Computed values

Within HSE06-D3//r2SCAN+rVV10, SiCl4 on a clean silicon (100) surface, p(2×2) reconstruction with asymmetric (buckled) dimers (non-dissociative adsorption, θ = 0.85 nm⁻²) (remark: the same calculation in r2SCAN+rVV10 missed its lab check; at best metastable, as a reacted form is lower in r2SCAN+rVV10) is found to have an adsorption energy (negative if bound) of -0.62 eV.

C2H2/fluorinated m-HfO2(-111) (18.3 F nm⁻²) (non-dissociative adsorption, θ = 0.76 nm⁻²) was studied in RPBE-D3//r2SCAN+rVV10 (remark: not checked against measurements; the surface is metastable, as it has a lower form), where its adsorption energy (negative if bound) equals -0.23 eV.

Within HSE06-D3//r2SCAN+rVV10, SiMe4 adsorbed on α-cristobalite SiO2(101) with 4.9 single silanols per nm² (non-dissociative adsorption, θ = 0.61 nm⁻²) (remark: the same calculation in r2SCAN+rVV10 missed its lab check) is found to have an adsorption energy (negative if bound) of -0.49 eV.

Within ωB97M-V//r2SCAN+rVV10, H2 adsorbed on bare β-Ga2O3(010) (coverage 0.73 per nm², intact) (remark: the surface is metastable, as it has a lower form; at best metastable, as a reacted form is lower in r2SCAN+rVV10) is found to have an adsorption energy (negative if bound) of -0.25 eV.

Al(CH3CH(CH2)CH3)2(hfac) adsorbed on Al-terminated θ-CuAl2(001) (hfac: hexafluoroacetylacetonate) was studied in rev-vdW-DF2 (remark: this method missed its lab check), where its adsorption energy E_ads (negative = bound) equals -2.69 eV and its reaction energy of formation from solid aluminum and the gases CH4, H2O, HF and H2 equals 10.35 eV.

Within RPBE-D3//r2SCAN+rVV10, the fluorine adatom on unpassivated Ge(100) with dimers buckled in a p(2×2) pattern (adsorbate surface density 0.78 × 10¹⁸ m⁻²) (remark: the same calculation in r2SCAN+rVV10 missed its lab check) is found to have an adsorption energy (negative if bound) of -4.19 eV and an energy of adsorption from half an isolated F2 molecule of -3.21 eV.

Hf(OMe)4 adsorbed on Ru(0001), with a full layer of H in fcc hollows (non-dissociative adsorption, θ = 0.99 nm⁻²) was studied in rev-vdW-DF2 (remark: not checked against measurements; counts from the monomer, though the vapour can be largely dimers), where its adsorption energy (negative if bound) equals -0.63 eV.

Within vdW-DF2, Nb(NtBu)(NEt2)3 adsorbed on bare Cu(111) (non-dissociative adsorption, θ = 0.67 nm⁻²) (remark: the same calculation in r2SCAN+rVV10 missed its lab check) is found to have an adsorption energy (negative if bound) of -0.95 eV.

Within rev-vdW-DF2, RhI3* on the Si-terminated RhSi(011) surface (MnP structure type, axes b < a < c) (remark: this method missed its lab check) is found to have an adsorption energy E_ads (negative = bound) of -5.14 eV and an E_form (ref. Rh(s), HI(g), H2(g)) of -4.05 eV.

AlH(CH3)I surface species on an Al3Ta(110) slab with aluminum termination was studied in optB88-vdW//rev-vdW-DF2 (remark: the same calculation in rev-vdW-DF2 missed its lab check), where its adsorption energy E_ads (negative = bound) equals -2.09 eV and its formation energy referenced to solid Al and gas-phase CH4, HI and H2 equals -2.19 eV.

N2O adsorbed on hydroxylated wurtzite ZnO(0001), with 5.6 bridging OH per nm² (coverage 0.92 per nm², intact) was studied in r2SCAN+rVV10 (remark: not checked against measurements; the slab has an unscreened polarization field), where its adsorption energy (negative if bound) equals -0.35 eV.

H2O/m-ZrO2(-111) (clean surface) (non-dissociative adsorption, θ = 0.75 nm⁻²) was studied in RPA@PBEsol//r2SCAN+rVV10 (remark: not checked against measurements; at best metastable, as a reacted form is lower in r2SCAN+rVV10), where its adsorption energy (negative if bound) equals -1.14 eV.

Within rev-vdW-DF2, SiMe3F adsorbed on bare NiSi(010), in the setting Pnma, whose b is the shortest axis (coverage 0.89 per nm², intact) (remark: not checked against measurements; the thin slab distorts; the surface is metastable, as it has a lower form; at best metastable, as a reacted form is lower in r2SCAN+rVV10) is found to have an adsorption energy (negative if bound) of -0.39 eV.

Within rev-vdW-DF2, HfCl4 adsorbed on TiN(111) whose next N layer is made up entirely of O, with one H per three O, attached to O (non-dissociative adsorption, θ = 1.08 nm⁻²) (remark: not checked against measurements; an idealized termination) is found to have an adsorption energy (negative if bound) of -1.14 eV.

Within RPBE-D3//r2SCAN+rVV10, AlEt3 adsorbed on fluorinated α-Al2O3(0001), with 15.3 bridging F per nm² (non-dissociative adsorption, θ = 0.73 nm⁻²) (remark: not checked against measurements; counts from the monomer, though the vapour can be largely dimers) is found to have an adsorption energy (negative if bound) of -0.57 eV.

Within rev-vdW-DF2, SiO/W(110) (remark: this method missed its lab check) is found to have an adsorption energy E_ads (negative = bound) of -3.42 eV and a formation energy w.r.t. H2O(g) + SiH4(g) + H2(g) of -2.11 eV.